DFT results

Compound, Space group, System, Theory, Remark, Result
surface reaction NH* + O* → OH* + N* on the Cu(111) surface, -, -, harmonic transition-state theory on RPBE//rev-vdW-DF2, -, "log10 of the forward rate constant in s⁻¹ (200 °C, per site at unit coverages) -1.4; log10 of the forward rate constant in s⁻¹ (300 °C, per site at unit coverages) 1.1; log10 of the forward rate constant in s⁻¹ (400 °C, per site at unit coverages) 3.0; log10 of the backward rate constant in s⁻¹ (300 °C, per site at unit coverages) 6.7"
the aqueous equilibrium [Ru(H2O)6]³⁺ + C2H2N3⁻ ⇌ [Ru(C2H3N3)(OH)(H2O)4]²⁺ + H2O, -, "ligand, in any protonation state: 1,2,3-triazole", r²SCAN-D4/SMD//B3LYP-D4 with no outer waters, the same calculation in ωB97M-V/SMD missed its lab check; the method's mean absolute error on like measurements is 8.8 log units, log10 of the binding constant at 25 °C 32.1
elementary step Ta(C2H5)Br4* + * → TaBr4* + C2H5* on Al-terminated Al3Ta(110), -, -, optB88-vdW//rev-vdW-DF2, "the same calculation in rev-vdW-DF2 missed its lab check; the barrier may be too low, as DFT didn't follow the whole path", activation barrier from the adsorbed reactant 0.18 eV
wurtzite GaN, -, "stress-free, uniform polarization reversal through the layered hexagonal structure", LDA, not checked against measurements, switching barrier 487.0 meV per formula unit
pristine TiN(100), -, "surface Ti atom (bonded to 5 N, and to O of the adsorbate; 0.2 Å above the adsorbate-free surface's top heavy atom) beside intact adsorbed MeCHO, at a coverage of 0.86/nm²", r²SCAN+rVV10, -, shortest bond length Ti-N 2.13 Å; longest bond length Ti-N 2.30 Å; bond length Ti-O (to the adsorbate) 1.83 Å
hexagonal La2O3, P-3m1, W on La's site, r2SCAN, -, Bader charge of the W atom (defect charge +3) 3.14 e; Bader charge of the W atom (defect charge +2) 2.77 e; Bader charge of the W atom (defect charge 0) 1.76 e; Bader charge of the W atom (defect charge -1) 1.38 e; Bader charge of the W atom (defect charge -3) 0.77 e
the gas-phase dissociation SiH3O⁻ → Si(O)H2 + H⁻, -, parent molecule: siloxy radical, ωB97M-V//ωB97X-D3(BJ), not checked against measurements, dissociation energy at 0 K 3.68 eV
diamond (C), -, "substitutional platinum atom (Pt_C), net charge +2 e", HSE06, "from a small supercell, whose images affect the defect strongly", on-site force constant of Pt (in any direction) 48.7 eV/Å²
isolated system of one neutral potassium atom and one neutral niobium atom, -, "lowest electronic state found, unrestricted calculation", scalar-relativistic LDA, unlike r2SCAN's, net number of unpaired spins (0.3 Å apart) 4; net number of unpaired spins (0.35 Å apart) 2; net number of unpaired spins (0.6 Å apart) 0.00; net number of unpaired spins (2 Å apart) 4
an isolated pair of neutral N and Hg atoms, -, "lowest electronic state found, spin-unrestricted", scalar-relativistic r²SCAN, -, net number of unpaired spins (1.8 Å apart) 3; net number of unpaired spins (2 Å apart) 3; net number of unpaired spins (2.2 Å apart) 3; net number of unpaired spins (2.4 Å apart) 3
low-density a-InGaZnO4 (ρ = 5.53 g/cm³), -, "O atom (bonded to 1 In, 1 Ga and 2 Zn; to 2 In, 1 Ga and 1 Zn without the defect; 2.78 Å from the defect) at an O vacancy (charge +2; the missing O was bonded to 2 In and 2 Zn; nearest metals In at 2.0 Å, Zn at 2.5 Å, In at 2.6 Å, Zn at 3.1 Å and Zn at 3.3 Å)", HSE06 on r²SCAN geometries, such values missed their lab check; a learned potential made the glass; includes a lasting rearrangement of the glass, quadrupole coupling C_Q of ¹⁷O 3.43 MHz
"homoepitaxial Ru adatom at the A step of Ru(0001) (square microfacet, Zn in every third edge site)", -, -, transition-state theory on PBEsol, "the same calculation in r2SCAN+rVV10 missed its lab check on barriers; the adatom is metastable, as it's lower once it enters or rearranges the surface; the added element's arrangement is assumed", rate per path of descending the step by a hop (25 °C) 2.2e-06 s⁻¹; rate per path of descending the step by a hop (100 °C) 0.0092 s⁻¹; rate per path of descending the step by a hop (250 °C) 130 s⁻¹; rate per path of descending the step by a hop (400 °C) 25000 s⁻¹
Al3Ni5, Cmmm, "no deviation from stoichiometry, axial ratio b/a greater than 1", RPBE + transition-state theory with r²SCAN vibrations, the same calculation in r2SCAN missed its lab check on diffusion in compounds; a lower path may exist, Arrhenius activation energy at 300 °C of the net-transport (not tracer) diffusivity of whole formula units (along a) 3.29 eV; log10 of the net-transport (not tracer) diffusivity of whole formula units in cm²/s at 100 °C (along a) -44.3; log10 of the net-transport (not tracer) diffusivity of whole formula units in cm²/s at 300 °C (along a) -28.8; log10 of the net-transport (not tracer) diffusivity of whole formula units in cm²/s at 400 °C (along a) -24.5
one NO molecule on free-standing monolayer h-BN with a six-atom hole (one ring) whose 6 rim atoms each carry one H, -, -, RPBE-D3(0) on r²SCAN+rVV10 geometries, r2SCAN+rVV10 missed its lab check on the few such cases measured; the molecule can also react with the sheet, "adsorption energy (in its physisorption well, negative if bound) -0.130 eV"
Li-for-W substitution in amorphous WN, -, averaged over sites, RPBE on r²SCAN geometries, not checked against measurements; a learned potential made the glass, substitution energy (against bulk Li and bulk W) -1.00 eV
amorphous In-Zn-O with In:Zn = 1:1, -, "Zn atom (neighbours O at 1.86, 1.93 and 2.12 Å; nearest metal In at 2.89 Å; 1.92 Å from the defect) at an O vacancy (charge +1; the missing O was bonded to 2 In and 2 Zn; nearest metals Zn at 1.9 Å, In at 2.0 Å, In at 2.1 Å, Zn at 2.3 Å and Zn at 3.1 Å)", LAK on r²SCAN geometries, a learned potential made the glass; it may ionize in a larger cell; this form is never the stable one in HSE06, net s spin on the atom (in its PAW sphere) 0.025 electrons; net p spin on the atom (in its PAW sphere) 0.036 electrons; net d spin on the atom (in its PAW sphere) 0.013 electrons
Al(CH2CHCH2)I2* → AlI2* + CH2CHCH2* on Al/Ni-terminated NiAl(110), -, -, rev-vdW-DF2, this method puts whole depositions too far uphill; a bond is so stretched that an adsorbate may be little more than its pieces, reaction energy (each species adsorbed separately) 0.32 eV
C5H5 adsorbed on the Al/Ir-terminated IrAl(110) surface, -, surface cell area 1.79 nm², optB88-vdW//rev-vdW-DF2, "not checked against measurements; a forced packing, past saturation", "mean formation energy per adsorbate (4.5 per nm², against CH4(g) and H2(g)) 5.53 eV"
initially unpassivated aluminum (110) surface with fluorine adsorbed to an areal density of 6.7 atoms/nm², -, "removal of one surface atom as AlF(g), 0.90 nm² surface cell", rev-vdW-DF2//r²SCAN+rVV10, "not checked against measurements; a rebuilt layer, which a real surface needn't reach; an upper bound", "removal energy (at the easiest site found, with any ligands taken from the surface) 2.04 eV"
β-Si3N4(10-10) slab capped with 4.5 NH2/nm² and 4.5 NH/nm², -, "etch step (*N)3Si(NH2) + HF(g) → (*N)3SiF + NH3(g) (HF replacing NH2), 1.32 nm² surface cell", r²SCAN+rVV10, the saddle covers only a later part of the step; charges from the smooth valence density, Bader charge of the reacting Si atom at the transition state 3.09 e; Bader charge of the reacting N atom at the transition state -1.51 e; Bader charge of the reacting F atom at the transition state -0.88 e; Bader charge of the reacting H atom at the transition state 0.49 e
amorphous Ga-Zn-O with Ga:Zn = 1:1, -, "Zn atom (neighbours O at 1.89, 1.95 and 2.01 Å; nearest metal Ga at 2.62 Å; 2.51 Å from the defect) at an O vacancy holding one H (charge 0; as H on metal; the missing O was bonded to 2 Ga and 1 Zn; nearest metals Ga at 1.6 Å, Ga at 1.9 Å, Zn at 2.5 Å, Zn at 3.0 Å and Zn at 3.3 Å)", HSE06 on r²SCAN geometries, a learned potential made the glass; this form is never the stable one in HSE06, net s spin on the atom (in its PAW sphere) 0.028 electrons; net p spin on the atom (in its PAW sphere) 0.051 electrons; net d spin on the atom (in its PAW sphere) 0.020 electrons
Si2H6* → SiH3SiH2* + H* on acac-precovered Rh(111) (1.9 acac/nm²), -, "1.57 nm² cell, acac: acetylacetonate", optB88-vdW//rev-vdW-DF2, "not checked against measurements; an adsorbed state may be short-lived; only a state on top of the layer, and a chemisorbed one may have been missed; it may split as it lands; a bond is so stretched that an adsorbate may be little more than its pieces", reaction energy (each species adsorbed separately) -3.64 eV
isolated system of one neutral sulfur atom and one neutral rubidium atom, -, "lowest-energy state found, zero impact parameter, as a function of c.m. collision energy", scalar-relativistic MP2, not checked against measurements, distance of closest approach (at 1 eV) 2.000 Å; distance of closest approach (at 3 eV) 1.871 Å; distance of closest approach (at 10 eV) 1.629 Å; distance of closest approach (at 30 eV) 1.342 Å; distance of closest approach (at 100 eV) 1.052 Å; distance of closest approach (at 300 eV) 0.776 Å
ordered Hf0.5Zr0.5O2, P-1, "boron in an interstitial position (B_i), ordered structure, atoms exchanged with the bulk elements", rev-vdW-DF2 with HSE06 band edges, a lower state may be missing; not checked against measurements, formation energy with Fermi level in mid gap 0.11 eV; most stable charge with Fermi level in mid gap 3 e